{"compound": "ordered TlCd0.5Zn0.5F3", "space_group": "P4/mmm, #123", "system": "at 4 GPa", "method": "B3PW91", "calculated lowest direct bandgap [eV]": 5.542}
{"compound": "chalcopyrite-type ZnSnSb2", "system": "(001) biaxial strain, ε∥ = +3.6%, ε⊥ = 0", "method": "GGA-PBEsol", "strain energy per atom [meV atom⁻¹]": 23.98, "direction-averaged in-plane stress σip (positive for tension) [GPa]": 3.185}